First-principles data

ordered Mg$_{0.125}$Zn$_{0.875}$Se [F$\bar{4}$3m], As-on-Se substitution, an ordered alloy, on the 16e site with 4 Zn neighbours at a mean 2.47 Å / DFT (r2SCAN) / unpaired electrons (charge +1): 0.0 / unpaired electrons (charge 0): 1 / unpaired electrons (charge -1): 0.0 / local moment on the As atom (charge 0, in its PAW sphere): 0.21 μB